We ran r2SCAN on V₂Rh₅Si (space group Pbam) and found that its magnetic moment is 0.00 μB/atom. We ran r2SCAN on Ti₃GaC (space group Pm3̄m) and found that its magnetic moment is 0.00 μB/atom. When Hf3Ir2In3 (space group P-62m) is calculated with r2SCAN, the magnetic moment is 0.00 μB/atom. We ran r2SCAN on Cu₂Au₅ (space group C2/c) and found that its magnetic moment is 0.00 μB/atom. When LaTiRh (space group P4/nmm) is calculated with r2SCAN, the magnetic moment is 0.00 μB/atom. When antifluorite Rb2O (space group Fm-3m) is calculated with r2SCAN, the magnetic moment is 0.00 μB/atom. When Y2PdSn (space group Fm-3m) is calculated with r2SCAN+rVV10, the magnetic moment is 0.00 μB/atom. We ran r2SCAN+rVV10 on wurtzite-derived MgGeN₂ and found that its magnetic moment is 0.00 μB/atom. We ran r2SCAN on HoCd₄ (space group Imma) (remark: 4f moments left out) and found that its magnetic moment is 0.00 μB/atom. We ran r2SCAN+U+rVV10 on ilmenite-type ZnTiO₃ and found that its magnetic moment is 0.00 μB/atom. When ZrCuSiAs (space group P4/nmm) is calculated with optB86b-vdW, the magnetic moment is 0.00 μB/atom. When LiPH₂Se₂ (space group C2/m) is calculated with r2SCAN, the magnetic moment is 0.00 μB/atom. When Ca₂Al₂O₅ (space group Ima2) is calculated with r2SCAN+rVV10, the magnetic moment is 0.00 μB/atom. When chalcopyrite CuAlSe₂ is calculated with r2SCAN, the magnetic moment is 0.00 μB/atom. We ran r2SCAN on Ni₃C (space group R3̄c) and found that its magnetic moment is 0.00 μB/atom. When VMn₃P₄ (space group Pm) is calculated with r2SCAN, the magnetic moment is 0.00 μB/atom. When HfZr₂N₄ (space group I4̄2d) is calculated with r2SCAN, the magnetic moment is 0.00 μB/atom. We ran r2SCAN on CaMg₂Ni₉ (space group R3̄m) and found that its magnetic moment is 0.32 μB/atom. When Li₂Cd₃O₄ (space group C2/m) is calculated with r2SCAN, the magnetic moment is 0.00 μB/atom. When Bi₄Au₃O₁₂ (space group Im3̄) is calculated with r2SCAN, the magnetic moment is 0.00 μB/atom. When murdochite-type Mg₆MnO₈ is calculated with r2SCAN+U, the magnetic moment is 0.00 μB/atom. We ran r2SCAN+U on MgMn₂SnO₆ (space group R3) and found that its magnetic moment is 0.80 μB/atom. When RbSrI₃ (space group Cmcm) is calculated with r2SCAN+rVV10, the magnetic moment is 0.00 μB/atom. We ran PBEsol on Co₃Si (space group P6₃/mmc) and found that its magnetic moment is 0.00 μB/atom.